{"compound": "Co(0001), with a full layer of H in fcc hollows", "system": "MoO2Cl2 adsorbed, 0.84 nm² cell", "method": "r2SCAN+rVV10", "remark": "not checked against measurements", "adsorption energy for molecular (undissociated) adsorption, negative if favorable [eV]": -0.46}
{"compound": "amorphous Al2O3 with 7.2 F per nm²", "system": "tetrakis(dimethylamido)hafnium adsorbed on a full inhibitor layer of aniline (bound by aniline → aniline*; 0.9 per nm²), 1.11 nm² cell", "method": "r2SCAN+rVV10", "remark": "not checked against measurements; one patch of a glass that a learned potential made; the slab has a lower form", "adsorption energy for molecular (undissociated) adsorption, negative if favorable [eV]": -1.61}
{"compound": "amorphous HfO₂ with 6.7×10¹⁴ OH/cm²", "system": "MoO2Cl2 adsorbed on a full inhibitor layer of 3-hexyne (bound by hexyne + H* → C6H11*; 2.5 per nm²), less one molecule per cell,, 1.19 nm² cell", "method": "r2SCAN+rVV10", "remark": "not checked against measurements; includes a rearrangement of the surface; one patch of a glass that a learned potential made", "adsorption energy for molecular (undissociated) adsorption, negative if favorable [eV]": -0.96}
{"compound": "clean Mo(110)", "system": "Mo(CO)6 adsorbed on a full inhibitor layer of butyltrihydroxysilane (bound by Si(nBu)(OH)3 → SiC4H11O3* + ½ H2; 5.2 per nm²), less one molecule per cell,, 1.54 nm² cell", "method": "rev-vdW-DF2//r2SCAN+rVV10", "remark": "not checked against measurements; the reference layer relaxed to a lower form", "adsorption energy for molecular (undissociated) adsorption, negative if favorable [eV]": -0.38}
{"compound": "clean W(110)", "system": "(cyclopentadienyl)tris(dimethylamido)hafnium adsorbed on a full inhibitor layer of benzenethiol (bound by PhSH → C6H5S* + ½ H2; 2.0 per nm²), 1.48 nm² cell", "method": "rev-vdW-DF2//r2SCAN+rVV10", "remark": "not checked against measurements", "adsorption energy for molecular (undissociated) adsorption, negative if favorable [eV]": -0.79}
{"compound": "amorphous SiO2 with 4.1 OH per nm²", "system": "(ethylcyclopentadienyl)(pyrrolyl)ruthenium adsorbed on a full inhibitor layer of (dimethylamino)trimethylsilane (bound by SiMe3(NMe2) + H* → SiC3H9* + C2H7N; 2.8 per nm²), 1.45 nm² cell", "method": "rev-vdW-DF2//r2SCAN+rVV10", "remark": "not checked against measurements; one patch of a glass that a learned potential made; the slab has a lower form", "adsorption energy for molecular (undissociated) adsorption, negative if favorable [eV]": -0.54}
{"compound": "(0001)-oriented hexagonal La₂O₃ with a hydroxyl-terminated surface carrying 10.0 OH sites per nm²", "system": "tricarbonyl(trimethylenemethane)ruthenium adsorbed on a full inhibitor layer of butanethiol (bound by BuSH + OH* → C4H9S* + H2O; 5.8 per nm²), 1.20 nm² cell", "method": "ωB97M-V//r2SCAN+rVV10", "remark": "not checked against measurements; the slab has a lower form; the surface has many forms, and lower ones may exist", "adsorption energy for molecular (undissociated) adsorption, negative if favorable [eV]": -0.42}
{"compound": "bare C54-TiSi2(001)", "system": "tetrakis(dimethylamido)hafnium adsorbed on a full inhibitor layer of ethanol (bound by EtOH → C2H5O* + H*; 5.1 per nm²), less one molecule per cell,, 1.57 nm² cell", "method": "rev-vdW-DF2//r2SCAN+rVV10", "remark": "not checked against measurements; the slab has a lower form", "adsorption energy for molecular (undissociated) adsorption, negative if favorable [eV]": -0.72}
{"compound": "bare TiN(100)", "system": "RuO4 adsorbed on a full inhibitor layer of acetic acid (bound by AcOH → C2H3O2* + ½ H2; 5.6 per nm²), less one molecule per cell,, 1.78 nm² cell", "method": "r2SCAN+rVV10", "remark": "not checked against measurements; its electronic state is in doubt", "adsorption energy for molecular (undissociated) adsorption, negative if favorable [eV]": -5.23}
{"compound": "4H-SiC(0001), with one H on each top Si atom", "system": "methoxo(methyl)bis(methylcyclopentadienyl)hafnium adsorbed, 0.98 nm² cell", "method": "rev-vdW-DF2//r2SCAN+rVV10", "remark": "not checked against measurements; on the hexagonally stacked one of this polytype's two terraces", "adsorption energy for molecular (undissociated) adsorption, negative if favorable [eV]": -0.59}
{"compound": "clean Ru(0001)", "system": "tris(acetylacetonato)iridium adsorbed on a full inhibitor layer of (dimethylamino)trimethylsilane (bound by SiMe3(NMe2) → SiC5H14N* + ½ H2; 1.9 per nm²), less one molecule per cell,, 1.57 nm² cell", "method": "optB88-vdW//r2SCAN+rVV10", "remark": "not checked against measurements", "adsorption energy for molecular (undissociated) adsorption, negative if favorable [eV]": -1.04}
{"compound": "clean Pt(111)", "system": "HfCl4 adsorbed on a full inhibitor layer of butylphosphonic acid (bound by BuPO3H2 → PC4H10O3* + ½ H2; 4.8 per nm²), 1.67 nm² cell", "method": "rev-vdW-DF2//r2SCAN+rVV10", "remark": "not checked against measurements; includes a rearrangement of the surface", "adsorption energy for molecular (undissociated) adsorption, negative if favorable [eV]": -0.72}
{"compound": "clean Rh(111)", "system": "MoCl5 adsorbed on a full inhibitor layer of butanethiol (bound by BuSH → C4H9S* + ½ H2; 7.0 per nm²), less one molecule per cell,, 0.99 nm² cell", "method": "optB88-vdW//r2SCAN+rVV10", "remark": "not checked against measurements; its electronic state is in doubt; r2SCAN+rVV10's magnetism here may be an artefact; the adsorbed precursor is ionized, so this holds only at about one per cell; the reference layer relaxed to a lower form", "adsorption energy for molecular (undissociated) adsorption, negative if favorable [eV]": -1.42}
{"compound": "clean Cu(100)", "system": "MoCl5 adsorbed on a full inhibitor layer of butanethiol (bound by BuSH → C4H9S* + ½ H2; 5.9 per nm²), 1.01 nm² cell", "method": "rev-vdW-DF2//r2SCAN+rVV10", "remark": "not checked against measurements; the adsorbed precursor is ionized, so this holds only at about one per cell", "adsorption energy for molecular (undissociated) adsorption, negative if favorable [eV]": -1.13}
{"compound": "bare cubic TaN(100), distorted", "system": "tetrakis(dimethylamido)hafnium adsorbed, 1.54 nm² cell", "method": "RPBE//r2SCAN+rVV10", "remark": "not checked against measurements; a structure isn't fully relaxed; includes a rearrangement of the surface; its electronic state is in doubt; the ideal slab's distortion is peculiar to this cell", "adsorption energy for molecular (undissociated) adsorption, negative if favorable [eV]": -0.31}
{"compound": "rutile SnO₂(110) bearing 4.7 on-top (terminal) OH and 4.7 bridging OH per square nanometre", "system": "MoO2Cl2 adsorbed, 1.29 nm² cell", "method": "HSE06-D3(BJ)//r2SCAN+rVV10", "remark": "not checked against measurements; sensitive to the slab's thickness", "adsorption energy for molecular (undissociated) adsorption, negative if favorable [eV]": -1.14}
{"compound": "Si(100)-(2×1), with one OH and one H on each dimer, and every OH on the same side of the row", "system": "tricarbonyl(trimethylenemethane)ruthenium adsorbed, 1.18 nm² cell", "method": "HSE06-D3(BJ)//r2SCAN+rVV10", "remark": "not checked against measurements", "adsorption energy for molecular (undissociated) adsorption, negative if favorable [eV]": -0.62}
{"compound": "native oxide of Co metal (wurtzite CoO(0001) model, 5.7 bridging OH groups per nm²)", "system": "HfCl4 adsorbed on a full inhibitor layer of butylphosphonic acid (bound by BuPO3H2 → PC4H10O3* + H*; 2.8 per nm²), less one molecule per cell,, 1.40 nm² cell", "method": "optB88-vdW//r2SCAN+rVV10", "remark": "not checked against measurements; includes a rearrangement of the surface; this method nearly closes the oxide's gap", "adsorption energy for molecular (undissociated) adsorption, negative if favorable [eV]": -2.98}
{"compound": "β-Si₃N₄(0001) with 6.0 OH/nm² and 6.0 NH/nm²", "system": "MoCl5 adsorbed on a full inhibitor layer of bis(dimethylamino)dimethylsilane (bound by SiMe2(NMe2)2 + H* → SiC4H12N* + C2H7N; 2.0 per nm²), 1.50 nm² cell", "method": "HSE06-D3(BJ)//r2SCAN+rVV10", "remark": "not checked against measurements; the slab has a lower form", "adsorption energy for molecular (undissociated) adsorption, negative if favorable [eV]": -0.59}